Compound, Symmetry, Theory, Result
trigonal intermetallic BaGaBi, #156, r2SCAN+rVV10, in-plane (ab) electron effective mass 0.26 mₑ; electron m* (∥ c) 0.50 mₑ
monoclinic cesium protactinium chloride (Cs₃PaCl₇), #8, r2SCAN+rVV10, electron mass 12° off the ab-plane normal 49 mₑ